First-principles data

Calculations on the gas-phase oxidative addition Cu(hfac) + H2O → CuH(hfac)(OH) (hfac: hexafluoroacetylacetonate) with ωB97X-D3(BJ) (remark: a species has a lower, rearranged form) yield a O-H distance (broken bond, in the product) of 1.93 Å, a O-H Mayer bond order (broken bond, in the product) of 0.13, a Cu-O distance (new bond in the product) of 1.76 Å, a Cu-O Mayer bond order (new bond in the product) of 1.03, a Cu-H distance (new bond in the product) of 1.41 Å and a Cu-H Mayer bond order (new bond in the product) of 0.77.
With ωB97X-D3(BJ), we obtain for the gas-phase abstraction Ni(Me-amd)2 + OH → Ni(CH3NC(CH3)NCH2)(Me-amd) + H2O (Me-amd: N,N'-dimethylacetamidinate) a O-H distance (new bond in the second product) of 0.96 Å, a O-H Mayer bond order (new bond in the second product) of 1.00 and a Hirshfeld charge on the O in the second product of -0.33 e.
With ωB97X-D3(BJ), we obtain for the gas-phase abstraction Si(CH3)3(N(CH3)2) + O → Si(CH3)3(N(CH2)(CH3)) + OH a O-H distance (new bond in the second product) of 0.98 Å, a O-H Mayer bond order (new bond in the second product) of 0.99 and a Hirshfeld charge on the O in the second product of -0.17 e.